{"formula": "tetragonal CrCs3F5", "sg": "P4/mmm, no. 123", "xc": "r²SCAN+U", "ρ [g/cm^3]": 4.67}